- Sr₆Lu₁₇AgO₃₂ [Pm]: HSE magnetic moment 0.00 Bohr magnetons per atom
- KBH4 [Fm-3m]: r²SCAN magnetic moment 0.00 Bohr magnetons per atom